DFT results

Crystal; Symmetry; System; Functional; Result
Li2HgSn; F-43m; -; PBEsol; minimum optical phonon frequency ω_min at the Γ point (imaginary modes negative) 108.8 1/cm
WSiC2; P3m1; -; revTPSS; electronic density of states near the Fermi level (within about 0.2 eV) 0.341 states/eV per atom
Co2ZrSnH6; Amm2; AFM stacking of FM (100) layers; LDA; magnetization M 0.00 μB per atom
Cs2ZrBr3I3; R3m; -; HSE06@PBE; calculated direct gap E_g,dir 3.276 eV